{"compound": "Cu₇Zn₂", "space_group": "P6̄2m", "method": "DFT-PBEsol", "calculated energy band gap [eV]": 0.00}
{"compound": "K₂Mg₂Si₂O₇", "space_group": "P3̄1m", "system": "neutral missing Si atom (VSi), 39-atom simulation cell", "method": "mTASK", "net spin magnetic moment per cell [Bohr magnetons]": 4, "largest atomic spin magnetic moment [Bohr magnetons]": 0.840}
{"compound": "Mg₂HgZn₂Se₅", "space_group": "I4̄m2", "method": "DFT-HSE06", "E_form [eV per atom]": -0.97}
{"compound": "Hf₃Si₃N₈", "space_group": "C2", "system": "Ge atom occupying a Si lattice site (GeSi) (site 2 of 2), sublattice concentration 1/6", "method": "MACE-MPA-0 (machine-learned potential)", "substitution energy E_sub [eV]": 1.68}
{"compound": "Mn₇Co", "space_group": "Fm3̄m", "system": "Ga atom occupying a Co lattice site (GaCo), sublattice concentration 1/4", "method": "DFT-r2SCAN", "remark": "doubtful", "largest atomic spin magnetic moment [Bohr magnetons]": 2.628}
{"compound": "Mg4Cu2Zn", "space_group": "R-3m", "system": "(0001) surface, 14.1 Å film", "method": "DFT-r2SCAN", "γ_surf [J/m2]": 0.89}
{"compound": "Ga₂Al₃N₃P₂", "space_group": "R3m", "system": "S atom occupying a P lattice site (SP) (next to 1 Al and 3 Ga), sublattice concentration 1/8", "method": "MS-PBEl", "remark": "doubtful: it includes the strain energy of another functional's geometry", "substitution energy E_sub [eV]": -0.44}
{"compound": "Cs₂LiSb", "space_group": "Cmcm", "system": "(0 1 0) face, 8.7 Å thin film", "method": "SG4", "remark": "doubtful: it includes the strain energy of another functional's geometry", "γ_surf [J/m2]": 0.26}
{"compound": "YScAgCu", "space_group": "P4mm", "system": "neutral missing Sc atom (VSc), vs. pure elements, 32 atoms/cell", "method": "DFT-r2SCAN", "defect formation energy [eV]": 1.38}
{"compound": "TiMo3S2Se6", "space_group": "Cm", "system": "P substituting for S (next to 1 Mo and 2 Ti), 1 in 4", "method": "r2SCAN+D3(BJ)", "lattice parameter along the a axis [Å]": 26.03, "cell length b [Å]": 3.307, "c [Å]": 5.745, "mean distance between the dopant and its 3 nearest neighbours [Å]": 2.401, "per-atom volume change ΔV/V0 [%]": 0.233}
{"compound": "GeSi₇C₂", "space_group": "R3m", "system": "neutral missing Si atom (VSi) (site 2 of 7), vs. pure elements, 30 atoms/cell", "method": "DFT-HSE06", "remark": "doubtful: it includes the strain energy of another functional's geometry", "defect formation energy [eV]": 2.40}
{"compound": "CaMnF₆", "space_group": "P312", "method": "r2SCAN+rVV10", "calculated width of the largest electronic gap close to EF [eV]": 3.493, "calculated highest occupied to lowest unoccupied eigenvalue gap [eV]": 3.493}